DFT results

[OFR2] triclinic Cs2AlGaC4O12 (space group P-1) (remark: doubtful: it includes the strain energy of another functional's geometry): energy of mixing from CsAlC2O6 and CsGaC2O6 in the R-3 structure = 0.876 meV/atom